Simulation summary

| crystal | symmetry | case | functional | remark | result |
|---|---|---|---|---|---|
| Pt₆AuGa | P4/mmm | Hg_Au, sublattice concentration 1/4 | r2SCAN-L | - | density of states within about 0.4 eV of the Fermi level 0.852 states/eV per atom |
| TaSn₂S₄Se₂ | P1 | Va_Se× (next to 1 Sn and 2 Ta), 36-site supercell | r2SCAN+D3(BJ) | - | density of states within about 0.4 eV of the Fermi level 0.242 states/eV per atom |
| ScCoNiGa | F-43m | - | HSE06 | - | density of states within about 0.4 eV of the Fermi level 0.284 states/eV per atom; spin polarisation near the Fermi level 34.33 %; largest spin moment on one atom 1.554 μB |
| LaY5Sb4As2 | P1 | - | r2SCAN | - | density of states within about 0.4 eV of the Fermi level 0.119 states/eV per atom; energy of mixing from LaY5Sb6 and LaY5As6 in the C2/m structure 26.92 meV/atom |
| MoSn5 | I4/mcm | neutral Mo vacancy, 24-atom cell | r2SCAN | - | density of states within about 0.4 eV of the Fermi level 0.445 states/eV per atom |
| CaLa₃Pt₈ | Cm | - | r2SCAN | - | density of states within about 0.4 eV of the Fermi level 0.510 states/eV per atom |
| Si8C7Ge | Pmm2 | B substituting for C (site 2 of 5), 1 in 14 | PBEsol | - | density of states within about 0.4 eV of the Fermi level 0.034 states/eV per atom |
| Ba₅TaN₄F₂ | Amm2 | Va_Ba× (4-fold site), 36-site supercell | HISS | - | density of states within about 0.4 eV of the Fermi level 0.116 states/eV per atom |
| Cu₃SbSe₄ | I-42m | Sn_Cu (site 2 of 2), sublattice concentration 1/12 | N12 | - | density of states within about 0.4 eV of the Fermi level 0.419 states/eV per atom |
| NaIrPb₂O₆ | R3 | vanadium dopant on a lead site (site 1 of 2), sublattice concentration 1/6 | r2SCAN+SOC | - | density of states within about 0.4 eV of the Fermi level 0.364 states/eV per atom |
| rock-salt InAs | Fm-3m | Cd_In, sublattice concentration 1/16 | r2SCAN | doubtful: this method may have relaxed the cell to another structure than the given one | density of states within about 0.4 eV of the Fermi level 0.517 states/eV per atom |
| Pt2Se3Te | Pm | neutral Pt vacancy (next to 4 Se and 2 Te), 24-atom cell | r2SCAN+D3(BJ) | doubtful: the cell, or its vacuum, may be too small for this result | density of states within about 0.4 eV of the Fermi level 0.326 states/eV per atom |
| Hf₃N | P6₃22 | - | PBEsol | - | density of states within about 0.4 eV of the Fermi level 0.544 states/eV per atom; shear modulus (Hill average) 84.46 GPa; Young's modulus (Hill average) 216.7 GPa; elastic constant C11 273.8 GPa; elastic constant C12 119.0 GPa; elastic constant C13 101.8 GPa |
| Pd₃In₂As | Cmc2₁ | - | PBEsol | - | density of states within about 0.4 eV of the Fermi level 0.435 states/eV per atom |
| Zr7C2N5 | C2/m | neutral Zr vacancy (site 3 of 4), 42-atom cell | PBEsol | - | density of states within about 0.4 eV of the Fermi level 0.248 states/eV per atom |
| ScCr2Pd9 | P4/mmm | - | mTASK | not the ground state | density of states within about 0.4 eV of the Fermi level 0.912 states/eV per atom; spin polarisation near the Fermi level 38.72 %; largest spin moment on one atom 3.924 μB |
| delta-Al3Ni2 | P-3m1 | Si substituting for Ni, 1 in 18 | PBEsol | - | density of states within about 0.4 eV of the Fermi level 0.242 states/eV per atom |
| LaZnIn | P6₃mc | Sn_In, sublattice concentration 1/8 | HSE06 | - | density of states within about 0.4 eV of the Fermi level 0.318 states/eV per atom |
| Hf2Si | I4/mcm | In substituting for Si, 1 in 8 | HSEsol | - | density of states within about 0.4 eV of the Fermi level 0.350 states/eV per atom |
| Sr₂CaPt₇Si₂ | C2/m | Ba_Sr, sublattice concentration 1/6 | HSE12 | - | density of states within about 0.4 eV of the Fermi level 0.263 states/eV per atom |
| TaWS₂Te₂ | P-6m2 | P_Te, sublattice concentration 1/8 | r2SCAN+SOC | - | density of states within about 0.4 eV of the Fermi level 0.471 states/eV per atom |
| ScFe₃ | R-3m | - | PBEsol+SOC | - | density of states within about 0.4 eV of the Fermi level 0.978 states/eV per atom; largest spin moment on one atom 2.117 μB; largest orbital moment on one atom, in size 0.043 μB |
| Co2ZrSi2 | I4/mmm | - | PBEsol | - | density of states within about 0.4 eV of the Fermi level 0.567 states/eV per atom |
| ZnCrNiO4 | Imma | - | r2SCAN+rVV10 | - | density of states within about 0.4 eV of the Fermi level 0.349 states/eV per atom; spin polarisation near the Fermi level 99.79 %; largest spin moment on one atom 2.318 μB |
| Sc10Sn3Sb3 | P31m | Al substituting for Sb, 1 in 9 | mBEEF | - | density of states within about 0.4 eV of the Fermi level 0.741 states/eV per atom |
| ZrTiSe₄ | P2/m | Bi_Se (next to 2 Ti and 1 Zr), sublattice concentration 1/16 | r2SCAN+D3(BJ) | - | density of states within about 0.4 eV of the Fermi level 0.331 states/eV per atom |
| purple plague (AuAl₂) | - | Sn_Au, sublattice concentration 1/16 | r2SCAN | doubtful | density of states within about 0.4 eV of the Fermi level 0.280 states/eV per atom |
| BaNiGa₂ | Cmcm | Fe_Ni, sublattice concentration 1/8 | r2SCAN | - | density of states within about 0.4 eV of the Fermi level 0.556 states/eV per atom; spin polarisation near the Fermi level -2.93 %; largest spin moment on one atom 2.699 μB |
| Ta2N | P-31m | Cl substituting for N (site 2 of 2), 1 in 9 | rev-vdW-DF2 | - | density of states within about 0.4 eV of the Fermi level 0.470 states/eV per atom |
| Ti₂MnFeRh₂Al₂ | P-4m2 | - | vdW-DF-cx | - | density of states within about 0.4 eV of the Fermi level 0.691 states/eV per atom; spin polarisation near the Fermi level -47.04 %; largest spin moment on one atom 0.900 μB |
| TiMoN | P4/nmm | Va_N×, 24-site supercell | SCAN+rVV10 | - | density of states within about 0.4 eV of the Fermi level 0.490 states/eV per atom |
| Nb2Pt2S7Br | P3m1 | middle pair | HISS | doubtful: the average over energy may be far from the value at the Fermi level itself, and can even change the other way | density of states within about 0.4 eV of the Fermi level 0.278 states/eV per atom |